Calculated properties

Q: What does r²SCAN+D3(BJ) give for a neutral Sn vacancy in K2CaSnO4 (P2/m) (32-atom cell, from the pure elements)?
A: The E$_{form}$ is 10.71 eV.

Q: What does PBEsol+D3(BJ) give for neutral Ga$_{\mathrm{Sb}}$ (site 1 of 7) in Ga$_{5}$Al$_{2}$Sb$_{7}$ (R3m, rhombohedral) (42-atom cell, from the pure elements) (remark: doubtful: it includes the strain energy of another functional's geometry)?
A: The E$_{form}$ is 1.21 eV.

Task: estimate the DFT-PBEsol result for a neutral Al-on-Rh antisite in RuRhAl2 (Fm-3m) (32-atom cell, from the pure elements) (remark: doubtful).
Answer: E$_{form}$ 1.45 eV

Task: estimate the MACE-MPA-0 (machine-learned potential) result for neutral Va$_{\mathrm{S}}$ (site 1 of 3) in La$_{3}$VAlS$_{7}$ (P6$_{3}$, hexagonal) (24-atom cell, from the pure elements) (remark: not the ground state).
Answer: E$_{form}$ 3.80 eV

Q: What does SevenNet-l3i5 (machine-learned potential) give for neutral V$_{\mathrm{Ag}}$ (site 2 of 6) in Ag$_{15}$In$_{4}$Bi (P4/mmm, tetragonal) (40-atom cell, from the pure elements)?
A: The E$_{form}$ is 0.41 eV.

Q: What does PET-OMAD-S (machine-learned potential) give for neutral V$_{\mathrm{Si}}$ (4-fold site) in Pt$_{2}$GeSi$_{2}$ (P$\bar{1}$, triclinic) (30-atom cell, from the pure elements)?
A: The E$_{form}$ is 2.11 eV.

Task: estimate the DFT-HSE06 result for neutral V$_{\mathrm{N}}$ (next to 1 Al, 2 Sc and 3 Y) in Y$_{3}$Sc$_{4}$AlN$_{8}$ (P2, monoclinic) (32-atom cell, from the pure elements) (remark: doubtful: it includes the strain energy of another functional's geometry).
Answer: E$_{form}$ 3.54 eV

Task: estimate the r²SCAN+D3(BJ) result for neutral V$_{\mathrm{Ti}}$ in a sheet of GeTiTe$_{3}$ (30-atom cell, from the pure elements) (remark: doubtful: it includes the strain energy of another functional's geometry).
Answer: E$_{form}$ 2.32 eV

Q: What does DFT-r2SCAN give for neutral V$_{\mathrm{Ni}}$ in Ni$_{2}$ZnAl$_{2}$ (P$\bar{3}$m1, trigonal) (30-atom cell, from the pure elements)?
A: The E$_{form}$ is 1.56 eV.

Task: estimate the optPBE-vdW result for neutral Zn$_{\mathrm{In}}$ (site 2 of 3) in Ba$_{2}$Zn$_{3}$In$_{4}$Sn (P$\bar{4}$m2, tetragonal) (30-atom cell, from the pure elements) (remark: doubtful: it includes the strain energy of another functional's geometry).
Answer: E$_{form}$ 0.22 eV

Q: What does PET-OMat-S+D3(BJ) (machine-learned potential) give for neutral P$_{\mathrm{As}}$ in In$_{4}$NPAs$_{2}$ (Pmm2, orthorhombic) (32-atom cell, from the pure elements)?
A: The E$_{form}$ is -0.12 eV.

Task: estimate the DFT-r2SCAN result for a neutral Zr vacancy in ZrCu2Zn (Fm-3m) (32-atom cell, from the pure elements).
Answer: E$_{form}$ 1.89 eV

Q: What does DFT (LDA) give for a neutral Al-on-As antisite (next to 3 Al and 1 Ga) in Ga3Al2P2As3 (Cm) (30-atom cell, from the pure elements) (remark: doubtful: it includes the strain energy of another functional's geometry)?
A: The E$_{form}$ is 3.48 eV.

Q: What does r²SCAN+SOC give for neutral V$_{\mathrm{Au}}$ (4-fold site) in Ba$_{2}$Au$_{3}$Ga$_{4}$Ge (P$\bar{4}$m2, tetragonal) (30-atom cell, from the pure elements) (remark: doubtful: it includes the strain energy of another functional's geometry)?
A: The E$_{form}$ is 0.78 eV.

Q: What does r²SCAN+rVV10 give for a neutral Al-on-Ta antisite in TaIrCoAl (P4mm) (32-atom cell, from the pure elements)?
A: The E$_{form}$ is 0.19 eV.

Task: estimate the DFT-HSE06 result for a neutral Ti-on-In antisite in Ti4InSnC2 (P-6m2) (32-atom cell, from the pure elements) (remark: doubtful: it includes the strain energy of another functional's geometry).
Answer: E$_{form}$ 1.41 eV

Task: estimate the HSE06+D3(BJ) result for neutral Bi$_{\mathrm{Te}}$ (site 6 of 7) in Bi$_{5}$SbSe$_{2}$Te$_{7}$ (P1, triclinic) (30-atom cell, from the pure elements) (remark: doubtful: it includes the strain energy of another functional's geometry).
Answer: E$_{form}$ 1.48 eV

Task: estimate the PET-MAD-S 1.6 (machine-learned potential) result for neutral V$_{\mathrm{Te}}$ in HfTe$_{2}$ (P$\bar{3}$m1, trigonal) (under -2.4% of biaxial strain in the (0001) plane, 27-atom cell, Hf-rich) (remark: doubtful: it includes the strain energy of another functional's geometry).
Answer: E$_{form}$ 1.28 eV

Q: What does SevenNet-0 (machine-learned potential) give for neutral V$_{\mathrm{La}}$ (next to 16 Al) in La$_{2}$AuAl$_{7}$ (P4mm, tetragonal) (40-atom cell, from the pure elements)?
A: The E$_{form}$ is 3.06 eV.

Q: What does DFT-HSE06 give for neutral Hf$_{\mathrm{Zn}}$ (site 3 of 4) in HfZr$_{2}$NbZn$_{8}$ (Cm, monoclinic) (36-atom cell, from the pure elements) (remark: doubtful: it includes the strain energy of another functional's geometry)?
A: The E$_{form}$ is 1.01 eV.

Q: What does DFT-HSE06 give for a neutral S vacancy (site 2 of 5) in Pb7S5SeTe (Cm) (42-atom cell, from the pure elements)?
A: The E$_{form}$ is 2.22 eV.

Task: estimate the DFT-HSE06 result for neutral V$_{\mathrm{Pt}}$ in CaPt$_{4}$P$_{2}$ (P4$_{2}$/mnm, tetragonal) (28-atom cell, from the pure elements) (remark: doubtful: it includes the strain energy of another functional's geometry).
Answer: E$_{form}$ 0.77 eV

Q: What does DFT-r2SCAN give for neutral As$_{\mathrm{Bi}}$ in Bi$_{2}$AsSe (R$\bar{3}$m, rhombohedral) (28-atom cell, from the pure elements)?
A: The E$_{form}$ is 0.30 eV.

Task: estimate the DFT-PBEsol result for neutral V$_{\mathrm{Na}}$ in NaAgF$_{4}$ (I4/mcm, tetragonal) (24-atom cell, from the pure elements).
Answer: E$_{form}$ 6.56 eV

Task: estimate the DFT-r2SCAN result for neutral K$_{\mathrm{Cs}}$ in CsK$_{2}$Cu$_{3}$Sb$_{2}$ (R$\bar{3}$m, rhombohedral) (32-atom cell, from the pure elements).
Answer: E$_{form}$ 0.15 eV

Q: What does DFT-r2SCAN give for neutral F$_{\mathrm{i}}$ in CuSiF$_{6}$ (P$\bar{1}$, triclinic) (32-atom cell, from the pure elements) (remark: doubtful)?
A: The E$_{form}$ is 1.47 eV.

Task: estimate the DFT-PBEsol result for neutral Y$_{\mathrm{Pd}}$ in Y$_{2}$PdAuAl$_{4}$ (Amm2, orthorhombic) (32-atom cell, from the pure elements).
Answer: E$_{form}$ 4.20 eV

Task: estimate the DFT-r2SCAN result for neutral Si$_{\mathrm{i}}$ in Hf$_{2}$ZrNi$_{4}$Si$_{4}$ (C2/m, monoclinic) (33-atom cell, from the pure elements).
Answer: E$_{form}$ 2.90 eV

Q: What does SevenNet-l3i5 (machine-learned potential) give for neutral V$_{\mathrm{Si}}$ (site 5 of 5) in Si$_{5}$C (P2/m, monoclinic) (48-atom cell, Si-rich)?
A: The E$_{form}$ is 0.87 eV.

Task: estimate the DFT-HSE06 result for a neutral H interstitial in CsB3H8 (Cmcm) (72-atom cell, from the pure elements) (remark: doubtful: it includes the strain energy of another functional's geometry).
Answer: E$_{form}$ 2.49 eV

Task: estimate the DFT-PBEsol result for a neutral Zr-on-Pt antisite in ZrPtPdIn (F-43m) (32-atom cell, from the pure elements).
Answer: E$_{form}$ 2.14 eV

Task: estimate the PET-MAD-S 1.6 (machine-learned potential) result for neutral Al$_{\mathrm{Co}}$ in CoAl$_{3}$ (Cmcm, orthorhombic) (24-atom cell, Al-rich).
Answer: E$_{form}$ 0.78 eV